Simulation summary

α-quartz silica (#154), Pt interstitial defect, charge +1, spin 1/2, about C2 symmetry, nucleus: O with 2 Si at 1.67 Å and 1 Pt at 2.05 Å, 2.05 Å from the atom with the most spin, mean of 2 alike / DD-PBE0 on HSE06 geometries / ¹⁷O A_iso -7.34 MHz / axial component of the ¹⁷O hyperfine tensor, (A∥ − A_iso)/2 -2.58 MHz / e²qQ/h for ¹⁷O 5.90 MHz / site spin magnetisation (Voronoi-cell integration) 0.016 electrons
hexagonal La2O3 (P-3m1), vacancy of O, charge -2, spin 1, on the O site with 4 La at a mean 2.39 Å, about C3v symmetry, nucleus: O with 6 La at 2.64 to 2.84 Å, 5.19 Å from the atom with the most spin, mean of 3 alike / r²SCAN on HSE06 geometries (remark: in a test radical the isotropic part was over 25% off the all-electron value) / ¹⁷O A_iso 1.97 MHz / axial component of the ¹⁷O hyperfine tensor, (A∥ − A_iso)/2 0.49 MHz
monoclinic hafnium oxide, Ni atom occupying a Hf lattice site, charge +1, spin 1/2, about C1 symmetry, nucleus: O with 1 Ni at 1.87 Å and 3 Hf at 2.18 to 2.31 Å, 3.82 Å from the atom with the most spin / DD-PBE0 on HSE06 geometries (remark: a lower, rearranged state exists; the ground state is unsure) / ¹⁷O A_iso 5.22 MHz / axial component of the ¹⁷O hyperfine tensor, (A∥ − A_iso)/2 2.39 MHz / e²qQ/h for ¹⁷O -7.71 MHz / site spin magnetisation (Voronoi-cell integration) -0.014 electrons
sapphire (alumina), pair made of an O interstitial and an O interstitial, charge -1, spin 1/2, about C1 symmetry, nucleus: O with 3 Al at 1.82 to 1.92 Å and 1 O at 1.90 Å, part of the defect, 1.9 Å from the atom with the most spin / PBEsol on HSE06 geometries (remark: this charge is never the stable one) / ¹⁷O A_iso -38.1 MHz / axial component of the ¹⁷O hyperfine tensor, (A∥ − A_iso)/2 -70.4 MHz / e²qQ/h for ¹⁷O -4.77 MHz / site spin magnetisation (Voronoi-cell integration) 0.407 electrons
baddeleyite (zirconia), Ti atom occupying a Zr lattice site, charge +1, spin 1/2, about C1 symmetry, nucleus: O with 3 Zr at 2.05 to 2.14 Å, 2.74 Å from the atom with the most spin / r²SCAN on HSE06 geometries (remark: a lower, rearranged state exists; in a test radical the isotropic part was over 25% off the all-electron value) / ¹⁷O A_iso -4.21 MHz / axial component of the ¹⁷O hyperfine tensor, (A∥ − A_iso)/2 -5.54 MHz
β-silicon nitride, pair made of an O atom occupying a N lattice site and a Mg atom occupying a Si lattice site, charge 0, spin 1/2, on the N site with 3 Si at a mean 1.74 Å, about C1 symmetry, nucleus: O with 2 Si at 1.68 to 1.70 Å and 1 Mg at 1.96 Å, part of the defect, 3.2 Å from the atom with the most spin / PBEsol on HSE06 geometries / ¹⁷O A_iso 1.02 MHz / axial component of the ¹⁷O hyperfine tensor, (A∥ − A_iso)/2 -0.21 MHz / e²qQ/h for ¹⁷O -5.06 MHz / site spin magnetisation (Voronoi-cell integration) 0.000 electrons
IGZO (InGaZnO4) (#10), Ag atom occupying a Ga lattice site, Ga and Zn ordered in rows, charge -1, spin 1/2, about Cs symmetry, nucleus: O with 1 Ga at 1.90 Å, 2 Zn at 2.02 Å and 1 Ag at 2.15 Å, 2.15 Å from the atom with the most spin / PBEsol on HSE06 geometries / ¹⁷O A_iso -38.2 MHz / axial component of the ¹⁷O hyperfine tensor, (A∥ − A_iso)/2 -26.7 MHz / site spin magnetisation (Voronoi-cell integration) 0.166 electrons
aluminum nitride (AlN), pair made of a missing Al atom and an O atom occupying a N lattice site, charge -1, spin 1/2, about C1 symmetry, nucleus: O with 3 Al at 1.81 to 1.82 Å, part of the defect, 3.56 Å from the atom with the most spin / DD-PBE0 on HSE06 geometries / ¹⁷O A_iso 0.71 MHz / axial component of the ¹⁷O hyperfine tensor, (A∥ − A_iso)/2 -0.31 MHz / e²qQ/h for ¹⁷O 3.50 MHz / site spin magnetisation (Voronoi-cell integration) 0.001 electrons
HZO (HfZrO4) (#7), Si atom occupying a Hf lattice site, polar orthorhombic phase, Hf and Zr in alternate (001) planes, charge -1, spin 1/2, about C1 symmetry, nucleus: O with 1 Si at 1.67 Å, 1 Hf at 2.17 Å and 1 Zr at 2.24 Å, 1.67 Å from the atom with the most spin / PBEsol on HSE06 geometries / ¹⁷O A_iso -63.4 MHz / axial component of the ¹⁷O hyperfine tensor, (A∥ − A_iso)/2 -9.79 MHz / site spin magnetisation (Voronoi-cell integration) 0.064 electrons
zinc oxide (ZnO), As atom occupying an O lattice site, charge 0, spin 1/2, about Cs symmetry, nucleus: O with 4 Zn at 1.97 to 1.98 Å, 3.21 Å from the atom with the most spin / PBEsol on HSE06 geometries / ¹⁷O A_iso -23.7 MHz / axial component of the ¹⁷O hyperfine tensor, (A∥ − A_iso)/2 -10.5 MHz / e²qQ/h for ¹⁷O -0.91 MHz / site spin magnetisation (Voronoi-cell integration) 0.070 electrons
beta-gallium oxide (#12), pair made of a H interstitial defect and a Fe atom occupying a Ga lattice site, charge +1, spin 5/2, on the Ga site with 6 O at a mean 2.00 Å, about Cs symmetry, nucleus: O with 1 H at 1.05 Å, 2 Ga at 1.93 Å and 1 Fe at 2.16 Å, 2.16 Å from the atom with the most spin / DD-PBE0 on HSE06 geometries / ¹⁷O A_iso -9.67 MHz / axial component of the ¹⁷O hyperfine tensor, (A∥ − A_iso)/2 -2.11 MHz / e²qQ/h for ¹⁷O 2.02 MHz / site spin magnetisation (Voronoi-cell integration) 0.048 electrons
sinoite (disilicon dinitride oxide), Zn atom occupying a Si lattice site, charge -1, spin 1/2, about C1 symmetry, nucleus: O with 2 Si at 1.62 to 1.63 Å, 2.66 Å from the atom with the most spin / r²SCAN on HSE06 geometries (remark: in a test radical the isotropic part was over 25% off the all-electron value) / ¹⁷O A_iso -8.91 MHz / axial component of the ¹⁷O hyperfine tensor, (A∥ − A_iso)/2 -3.51 MHz
hafnium silicate (HfSiO4) (#141), N atom occupying an O lattice site, charge +3, spin 1, about C1 symmetry, nucleus: O with 1 Si at 1.63 Å and 2 Hf at 2.10 to 2.26 Å, 2.88 Å from the atom with the most spin / PBEsol on HSE06 geometries (remark: this charge is never the stable one; a lower, rearranged state exists) / ¹⁷O A_iso -1.64 MHz / axial component of the ¹⁷O hyperfine tensor, (A∥ − A_iso)/2 -1.31 MHz / e²qQ/h for ¹⁷O -2.55 MHz / site spin magnetisation (Voronoi-cell integration) 0.014 electrons
cubic indium oxide, pair made of a missing In atom and a Ti atom occupying an In lattice site, charge -1, spin 1/2, on the In site with 6 O at a mean 2.18 Å and the In site with 6 O at a mean 2.19 Å, about C1 symmetry, nucleus: O with 3 In at 2.11 to 2.12 Å, 3.04 Å from the atom with the most spin / HSE06 (remark: this charge is never the stable one) / ¹⁷O A_iso -9.17 MHz / axial component of the ¹⁷O hyperfine tensor, (A∥ − A_iso)/2 -6.17 MHz / e²qQ/h for ¹⁷O 3.23 MHz / EFG asymmetry parameter η 0.11 / site spin magnetisation (Voronoi-cell integration) 0.035 electrons / local s-channel spin population (PAW-sphere projection) 0.001 electrons
cubic yttrium oxide, missing Y atom, charge +1, spin 1, on the Y site with 6 O at a mean 2.28 Å, about C1 symmetry, nucleus: O with 3 Y at 2.28 to 2.40 Å, with the most spin / r²SCAN on HSE06 geometries (remark: the state is in doubt; in a test radical the isotropic part was over 25% off the all-electron value) / ¹⁷O A_iso -42.4 MHz / axial component of the ¹⁷O hyperfine tensor, (A∥ − A_iso)/2 -56.1 MHz
tetragonal strontium titanate (#140), Cu atom occupying a Ti lattice site, charge -1, spin 1, about C1 symmetry, nucleus: O with 2 Ti at 1.95 to 2.00 Å and 2 Sr at 2.68 to 2.69 Å, 5.84 Å from the atom with the most spin, mean of 2 alike / PBEsol on HSE06 geometries (remark: some of the distortion may be the host's own) / ¹⁷O A_iso -2.89 MHz / axial component of the ¹⁷O hyperfine tensor, (A∥ − A_iso)/2 -1.41 MHz / e²qQ/h for ¹⁷O -0.95 MHz / site spin magnetisation (Voronoi-cell integration) 0.017 electrons
rutile titanium dioxide (#136), Fe atom occupying a Ti lattice site, charge +1, spin 3/2, about C2v symmetry, nucleus: O with 3 Ti at 1.93 to 1.98 Å, 3.49 Å from the atom with the most spin, mean of 2 alike / DD-PBE0 on HSE06 geometries (remark: this charge is never the stable one; the ground state is unsure) / ¹⁷O A_iso -0.56 MHz / axial component of the ¹⁷O hyperfine tensor, (A∥ − A_iso)/2 -0.41 MHz / e²qQ/h for ¹⁷O 1.40 MHz / site spin magnetisation (Voronoi-cell integration) 0.008 electrons
4H-SiC (P63mc), B on C's site next to interstitial O, 4H polytype, charge +2, spin 1/2, on the quasi-cubic site of C, about Cs symmetry, nucleus: O with 1 B at 1.32 Å and 2 Si at 1.80 to 1.83 Å, part of the defect, 1.32 Å from the atom with the most spin / r²SCAN on HSE06 geometries (remark: in a test radical the isotropic part was over 25% off the all-electron value) / ¹⁷O A_iso -20.7 MHz / axial component of the ¹⁷O hyperfine tensor, (A∥ − A_iso)/2 -20.5 MHz
quartz-type germanium dioxide, missing Ge atom, charge -3, spin 1/2, about C1 symmetry, nucleus: O with 1 Ge at 1.77 Å, with the most spin / r²SCAN on HSE06 geometries (remark: this charge is never the stable one; in a test radical the isotropic part was over 25% off the all-electron value) / ¹⁷O A_iso -90.9 MHz / axial component of the ¹⁷O hyperfine tensor, (A∥ − A_iso)/2 -136 MHz